crystal & symmetry & system & method & zero-phonon line energy E$_{ZPL}$ for capture of a hole by the defect with charge -1 [eV] & relaxation energy E$_{rel}$ (hole capture, initial charge -1) [eV] & mean energy of the phonons coupled to hole capture by a centre of charge -1 [meV] & lower bound on the HR factor for hole capture at charge -1 & classical barrier for nonradiative hole capture in charge state -1 [eV] \\
\hline
orthorhombic Sb2Se3 & Pnma & Si on Sb's site, site 4c at 0.36 0.25 0.96 & r2SCAN+rVV10 with HSE06 band edges & 0.80 & 0.45 & 21 & 21.5 & 0.07 \\